First-principles data

| formula | symmetry | functional | remark | surface formation energy [J/m2] |
|---|---|---|---|---|
| ordered Cd0.75Zn0.25Se(310) surface | P-43m | r2SCAN+rVV10 | perhaps lowered by a distortion | 0.6 |